Simulation summary

With DFT (LDA), we obtain for SnWO5 [I4mm] a conduction-band effective mass of 0.91 m_e.